r²SCAN predicts that H5As2PO10 [P-1] has a calculated band gap of 4.52 eV.